| Crystal | Symmetry | Case | Method | Calculated band gap [eV] |
|---|---|---|---|---|
| tetraphosphorus tetrasulfide | P21 | - | r²SCAN+D4 | 2.1 |
| Cs4 Pb9 | I4mm | - | PBE | 0.8 |
| Cd3 Na8 S7 | Imm2 | start: r²SCAN | GW (G0W0@r²SCAN) | 3.6 |
| Rb2Sn2O3 | R-3m | start: HSE06 | GW (G0W0@HSE06) | 2.6 |
| Pb2TiO6 | P42/mnm | - | HSE06 | 2.3 |
| magnesium boron nitride | P-6m2 | - | HSE06 | 2.6 |
| Li2YScO4 | P2/c | - | HSE06 | 6.0 |
| Cd1 Mn4 Se5 | I-4 | - | HSE06 | 2.9 |